Simulation summary

Task: estimate the LAK on r²SCAN geometries result for an In atom (bonded to 5 O; to 6 O without the defect; 2.56 Å from the defect) at an O vacancy (charge 0; the missing O was bonded to 2 In and 1 Zn; nearest metals In at 2.0 Å, Zn at 2.3 Å, In at 2.6 Å, Zn at 2.6 Å and In at 3.0 Å) in a-InGaZnO (In:Ga:Zn = 2:1:3) (remark: such values missed their lab check, which had only other elements; a learned potential made the glass; it may ionize in a larger cell).
Answer: QCC C_Q for In-115 266 MHz

Q: What does DFT (r2SCAN) give for an In atom (bonded to 5 O; 2.64 Å from the defect) at interstitial H (charge +1; as a hydroxyl; nearest metals In at 2.6 Å, In at 2.8 Å, In at 2.8 Å, Ga at 3.3 Å and In at 3.6 Å) in amorphous In-Ga oxide (In:Ga = 2:1) (remark: such values missed their lab check, which had only other elements; a learned potential made the glass)?
A: The QCC C_Q for In-115 is 224 MHz and the quadrupolar asymmetry is 0.07.